Formula, Symmetry, Case, measured, Method, Remark, Result
SrMgAg2, "Pnma, no. 62", -, -, r²SCAN+rVV10, -, volume 25.0 Å³ per atom
ZrFeAl, "Cmcm, no. 63", -, -, r²SCAN, the magnetic order is undecided, net magnetic moment 0.00 μB per atom
LuMoO4, "C2/c, no. 15", -, -, r²SCAN+rVV10, -, formation energy -2.94 eV per atom
(201) Nd8YCr7O24 surface, "P-1, no. 2", -, -, r²SCAN+U, -, surface energy 1.44 J/m²
Ba2GeTe2Se2, "P21/m, no. 11", -, -, r²SCAN+rVV10, -, density 5.32 g/cm³; energy above competing phases -10 meV/atom; cohesive energy 4.14 eV/atom
NdNiGa, "Pnma, no. 62", -, -, r²SCAN, -, density 7.99 g/cm³; energy above competing phases -8 meV/atom; states at Fermi level 0.63 per eV per atom
(0001) Cu5Al surface, "P-62m, no. 189", -, -, the study of adsorption in BEEF-vdW (on RPBE's structures), -, spread of the adsorption energy of S over BEEF-vdW's ensemble 0.17 eV
Bi2GeO5, "Cmc21, no. 36", -, "Bi2GeO5 (orthorhombic, Cmc21): optical gap = 3.35 eV (powder, nanostructure, from absorption edge near 370 nm, nanosheet microflowers, UV-vis diffuse reflectance)", HSE06, -, calculated band gap 3.87 eV
ordered Mg0.5Cd0.5Br2, "I-4, no. 82", -, -, HSE06, -, calculated band gap 4.72 eV
Y3Cu2Ga9, "Immm, no. 71", -, -, r²SCAN, -, density 6.81 g/cm³; energy above competing phases 18 meV/atom; cohesive energy 3.80 eV/atom; states at Fermi level 0.37 per eV per atom
CdGa2SnP4, "I-42m, no. 121", -, -, HSEsol, -, calculated band gap 1.70 eV
V2Sb, "I4/mmm, no. 139", treated as non-magnetic, -, r²SCAN, -, formation energy -0.18 eV per atom